DFT results

According to r2SCAN, BaZn2As2O8 in #14 has a formation energy per atom of -1.9 eV per atom.
At the HSEsol level, CsErZnSe3 in Cmcm (remark: without LO-TO splitting) shows a highest phonon wavenumber at q = 0 (without LO–TO splitting) of 240 cm⁻¹.
At the r2SCAN+rVV10 level, B2 MgNd (remark: 4f moments left out) shows a magnetic moment per atom of 0.0 μB per atom.
At the r2SCAN+rVV10 level, ordered HgGeAs1.5P0.5 in #5 shows a daylight transmittance at a film thickness of 10 nm of 33 %, a localized surface plasmon resonance quality factor −ε1/ε2 at 633 nm of 0.00, a reflectivity at 633 nm of 44 %, a polarization contrast in reflectance at 633 nm of 5 points and a color coordinate difference a* − b* of 7.6.
According to r2SCAN, LiGe2N3 in #36 has a r2SCAN-BTE κl ∥ a at 300 K of 41.94 W/mK, a r2SCAN lattice thermal conductivity κL in the b direction at 300 K from the phonon Boltzmann equation of 53.55 W/mK, a κL along c at 300 K (r2SCAN-BTE) of 61.83 W/mK, a phonon mean-free-path at a normalised accumulated thermal conductivity of 0.5 at 300 K (Peierls–Boltzmann equation, r²SCAN) of 209.1 nm, a directionally averaged lattice thermal conductivity κl at 300 K for a monoisotopic composition (Peierls–Boltzmann equation, r2SCAN) of 58.45 W/mK and a four-phonon contribution to the total scattering rate of heat-carrying phonons at 300 K (BTE, r2SCAN) of 2.6 %.
According to r2SCAN, with independent particles, SrAu8Zn4 in I4/mmm has an imaginary refractive index k of the film at 365 nm of 2.14 and a film n at 365 nm of 1.15.
At the r2SCAN, from the optical spectrum level, Ta2B in #140 shows an ωp,intra of 4.66 eV.
At the r2SCAN level, V3Ni7 in C2/m shows a volume of 11 Å³ per atom.